At the SevenNet-l3i5 (machine-learned potential) level, a Ga2NiBa(10-10) slab (space group No. 166) (7.2 Å film) shows a surface energy per unit area of 0.62 J m⁻². According to PBEsol, the (100) surface of Pb2AuI7 (space group P-1) (4.3 Å film) has a conduction band minimum below the vacuum level of 5.13 eV. According to LDA, a K2SbBr5(0 0 1) slab (space group No. 5) (15.7 Å film) has a conduction band minimum below the vacuum level of 4.35 eV. At the HSE06 level, an In2La4O(1 0 0) slab (space group No. 139) (9.8 Å film) (remark: doubtful: it includes the strain energy of another functional's geometry) shows a surface energy per unit area of 0.86 J m⁻². At the HSE06 level, ordered PtGe0.5Si0.5 (space group No. 26) (remark: doubtful: it includes the strain energy of another functional's geometry) shows a formation energy from the elements of -0.69 eV atom⁻¹. According to r2SCAN, the (101) surface of MnIr2Al3 (space group P4/mmm) (11.2 Å film) has a ⟨d_NN⟩ of 2.542 Å, a slab thickness between the outermost nuclei of 10.07 Å and a shortest interatomic distance d_min of 2.460 Å. At the r2SCAN level, a Zn2Ag2MgSr(10-10) slab (space group No. 164) (11.7 Å film) shows a computed band gap E_g of 0.00 eV. According to PBEsol, a CuCo4(10-11) slab (space group No. 166) (8.5 Å film) has a magnetic moment of 1.36 Bohr magnetons per atom. At the HSE06 level, a ZrTiCrN3(1 1 0) slab (space group No. 107) (6.5 Å film) shows a computed band gap E_g of 0.00 eV. At the PBEsol level, C substituting for P (CP) (site 2 of 2) in ordered LaP0.75Sb0.25 (space group No. 47) (1 in 12) shows a substitution energy of 4.88 eV. At the HSE06 level, NiMg11Sr (space group No. 12) shows an average DOS within approximately ±0.4 eV of the Fermi level of 0.455 states/eV per atom. According to r²SCAN+rVV10, P substituting for S (PS) (site 4 of 8) in SnWTa2S8 (space group No. 1) (1 in 16) (remark: doubtful: it includes the strain energy of another functional's geometry) has a substitution energy of 1.23 eV.